Computed values

Y6GaSi2 in P-62m
functional: PBEsol
compression modulus: 64 GPa

SrCo2(AsO4)2 in P-3
functional: r²SCAN+U
compression modulus: 80 GPa

Cu13Al3 in No. 123
functional: r2SCAN
compression modulus: 154 GPa

NaMn3(CO3)4 in No. 2
functional: r²SCAN+U
compression modulus: 88 GPa

LiGdCl4 in No. 88
functional: r²SCAN+rVV10
compression modulus: 45 GPa

In2SnBi2 in No. 12
functional: r²SCAN+rVV10
compression modulus: 46 GPa

TiVN2 in No. 166
functional: r2SCAN
compression modulus: 270 GPa

Pt6AuZn5 in No. 71
functional: r2SCAN
compression modulus: 198 GPa

CuNbO3 in R3c
functional: r²SCAN+U
compression modulus: 171 GPa

LiCaAl3N4 in No. 88
functional: r2SCAN
compression modulus: 133 GPa

K4Na2TeO6 in No. 14
functional: r²SCAN+rVV10
compression modulus: 58 GPa

SrSn(PO4)2 in No. 15
functional: r2SCAN
compression modulus: 74 GPa